Simulation summary

hydroxylated monoclinic HfO2(-111), with 2.3 terminal OH and 2.3 bridging OH per nm², O atom (in C5H7O2; bonded to C, and to Hf of the surface; accepting an H bond from O; one of 2 alike) of reacted acetylacetone (enol) (split into C5H7O2 (on Hf) and H (on O)), coverage 0.76 per nm²; r²SCAN on r²SCAN+rVV10 geometries (remark: other products may be lower); ground-state q$_{Bader}$(O) -1.27 e; Bader charge of O with the core hole (hole charge included) -0.76 e; number of electrons gained by the adsorbate on core-hole formation from Bader analysis, which overestimates the charge transfer 0.18; spread of initial-state O 1s binding-energy shifts over like sites (maximum minus minimum) 0.16 eV
In-Ga-Zn oxide (amorphous, 2:1:2 metal atomic ratio), Ga atom (bonded to 4 O; 3.35 Å from the defect) at interstitial H (charge -1; as H on metal; nearest metals Zn at 1.6 Å, Zn at 1.7 Å, Ga at 2.8 Å, Zn at 3.3 Å and Ga at 3.3 Å); LAK on r²SCAN geometries (remark: such values missed their lab check; a learned potential made the glass; usually not the lowest form at this charge; the sign means little, as η is near 1); ⁷¹Ga quadrupole coupling C_Q (eQV_zz/h) -12.2 MHz
AlH(CH3) adsorbed on Al/Co-terminated CoAl(110); optB88-vdW//rev-vdW-DF2 (remark: the same calculation in rev-vdW-DF2 missed its lab check); ΔE$_{form}$ with Al(s) and CH$_4$(g) as reference states -1.58 eV
HfCp(NMe2)3 adsorbed on bare Cu2O(111), coverage 0.81 per nm², intact; r²SCAN+rVV10 (remark: partly dissociated, with a bond stretched by over 18%; distant slab atoms move, so it may depend on the cell's size; the surface is metastable, as it has a lower form); distortion energy of the surface on adsorption 1.01 eV; molecular deformation energy on adsorption 3.20 eV; E$_{int}$ between the deformed adsorbate and surface -7.54 eV; E$_{ads}$,nl (nonlocal dispersion part of the adsorption energy) -1.08 eV